First-principles data

Rb2LiLuSb2 (Ibam) by r2SCAN+rVV10 → E_form -0.84 eV atom⁻¹
LiTl2YBr6 (P21/c) by r2SCAN+rVV10 → E_form -1.60 eV atom⁻¹